We ran r2SCAN on r2SCAN+rVV10 geometries on reacted HCl (split into Cl (on Ga) and H (on N)) on bare GaN(10-10) (coverage 1.01 per nm²) (remark: other products may be lower) and found that its E_vac(with adsorbate) − E_vac(without adsorbate) is 0.46 eV.

We ran r2SCAN on r2SCAN+rVV10 geometries on the adsorbed product of the step O-H* + WCl5 → O-WCl4* + HCl on surface-hydroxylated m-HfO2(-111) (2.3 OH_t and 2.3 OH_br per nm²) (surface concentration Γ = 0.76 nm⁻²) (remark: the product may have lower forms) and found that its E_vac(with adsorbate) − E_vac(without adsorbate) is 0.78 eV.

We ran r2SCAN on r2SCAN+rVV10 geometries on reacted Ti(OMe)4 (turned into C4H12ClO4Ti (with Cl from the slab, on Si)) on Cl-terminated Si(100)-(2×1) (one Cl per dimer atom) (surface concentration Γ = 0.85 nm⁻²) (remark: other products may be lower) and found that its E_vac(with adsorbate) − E_vac(without adsorbate) is -1.14 eV.